{"compound": "SbS", "space_group": "P-3m1", "method": "optB86b-vdW", "ΔE_f [eV per atom]": -0.21}
{"compound": "Cu2FeI4", "space_group": "I-42m, no. 121", "method": "HSE06", "calculated direct band gap [eV]": 2.50, "calculated band-gap energy (incl. SOC) [eV]": 2.50}
{"compound": "Cu2S2SeSi", "space_group": "Imm2, no. 44", "method": "HSE06", "net spin moment [μB per atom]": 0.00}
{"compound": "As6BaO24Zr4", "space_group": "R-3, no. 148", "system": "temperature: 300", "method": "r²SCAN", "κ_lat along the highest-conductivity axis (T = 300 K, r²SCAN) [W m-1 K-1]": 0.994, "Tr(κ_L)/3 of the isotopically pure material at 300 K (BTE, r2SCAN functional) [W m-1 K-1]": 0.91, "four-phonon contribution to the total scattering rate of heat-carrying phonons at 300 K (BTE, r2SCAN) [%]": 32.7, "Λ at κ_cum/κ_L = 0.5 (r2SCAN phonon BTE, 300 K) [nm]": 1.2, "lattice contribution to the thermal conductivity along a at 300 K (Boltzmann transport, r2SCAN functional) [W m-1 K-1]": 0.86, "lattice thermal conductivity along the b axis at 300 K (BTE, r2SCAN) [W m-1 K-1]": 0.86}
{"compound": "NbSe2I2", "space_group": "C2/m", "method": "AMSET without the carriers' screening of phonons (r²SCAN's bands fitted to HSE06's, with spin-orbit coupling)", "ratio of POP to total scattering rate for holes in the pristine crystal at T = 600 K [%]": 88, "best-to-worst-axis S²σ ratio at 600 K from AMSET, at the hole concentration that maximises the best-axis S²σ": 8.1, "doping-optimised p-type AMSET power factor along the most favourable axis at 600 K [μW/(cm K²)]": 9.1, "AMSET-predicted p-type electrical conductivity at a carrier density of 10¹⁹ cm⁻³ and T = 600 K [S/cm]": 5, "AMSET carrier mobility at a p-type doping level of 10¹⁹ cm⁻³ and T = 600 K [cm² V⁻¹ s⁻¹]": 3}
{"compound": "STe3Zn4", "space_group": "P-43m, no. 215", "method": "r²SCAN", "ΔE_f [eV per atom]": -0.62}
{"compound": "Ga2Ni3Sr", "space_group": "P6/mmm, no. 191", "method": "r²SCAN", "net spin moment [μB per atom]": 0.00}
{"compound": "Ag2O11Ta4", "space_group": "R-3c, no. 167", "method": "r²SCAN", "ρ_calc [g cm⁻³]": 9.00, "energy relative to competing phases [meV atom⁻¹]": -13, "cohesive energy [eV per atom]": 6.65}
{"compound": "CrIn3O6", "space_group": "R-3, no. 148", "system": "temperature: 300", "method": "Boltzmann equation in PET-OMat, on a structure that the potential relaxed and DFT didn't", "remark": "without scattering by spins", "direction-averaged lattice thermal conductivity at 300 K from the phonon BTE with a machine-learning interatomic potential [W m-1 K-1]": 11.08, "phonon thermal conductivity in the direction of highest conductivity at 300 K from Boltzmann transport calculations with an ML potential [W m-1 K-1]": 11.86, "min. principal κ_L (300 K, BTE, MLIP) [W m-1 K-1]": 9.53, "ratio of maximum to minimum directional lattice thermal conductivity at 300 K from the Boltzmann transport equation with a machine learning interatomic potential": 1.24, "mean lattice contribution to the thermal conductivity at 300 K with all elements monoisotopic (Boltzmann equation, machine-learnt potential) [W m-1 K-1]": 11.09, "κ_L along a at 300 K (MLIP, BTE) [W m-1 K-1]": 11.86}
{"compound": "Dy3Ga2Ni6", "space_group": "Im-3m, no. 229", "method": "r²SCAN+rVV10, from the optical spectrum", "intraband plasma frequency [eV]": 2.19}
{"compound": "O32VZr15", "space_group": "P1, no. 1", "method": "r²SCAN", "min. optical phonon freq. (Γ point) [cm⁻¹]": 86}
{"compound": "Zr2Fe3Si", "space_group": "P63/mmc", "method": "r²SCAN", "net spin moment [μB per atom]": 0.74}